DFT results

Calculations on the (-111) surface of monoclinic HfO2, bare at first, after ligand exchange of 6.9 O per nm² at a ratio of 2 Cl per O (1.31 nm² slab cell) with r2SCAN+rVV10 (remark: a rebuilt layer, which a real surface needn't reach; from a provisional projection) yield a mean Cl-Hf ICOHP (added Cl bonded to 1 Hf) of -5.92 eV and a mean Cl-Hf bond order ICOBI (added Cl bonded to 1 Hf) of 1.07.